Calculated properties

Within r²SCAN+rVV10 on rescaled PBEsol geometries, the Au solute atom at the (111) surface of Cu (No. 225) (close-packed, square-faceted A steps separated by 12.4 Å terraces on unreconstructed vicinal (557), one Au for every 7.6 Å of step) (remark: this method missed its lab check; the binding is too near zero to tell its sign) is found to have a terrace-to-step segregation energy (lowest-energy site on each, positive for enrichment at steps) of 0.04 eV, a ΔE_step per unit step length (Au, terrace → step) of -6 meV/Å, a log₁₀(θ_step/θ_terrace) for the most favorable step and terrace sites in the dilute Boltzmann limit at 25 °C of 0.7, a log₁₀(θ_step/θ_terrace) for the most favorable step and terrace sites in the dilute Boltzmann limit at 200 °C of 0.5 and a log₁₀(θ_step/θ_terrace) for the most favorable step and terrace sites in the dilute Boltzmann limit at 400 °C of 0.3.